[r2SCAN-D4//ωB97X-D3(BJ)] intermediate in the insertion TiBr₄(g) + GeH₂(g) → Ti(GeH₂Br)Br₃(g), singlet, containing both reactant and product bonds, off the reaction pathway (remark: not checked against measurements): enthalpy relative to the separated reactants at 298 K = -111.7 kJ mol⁻¹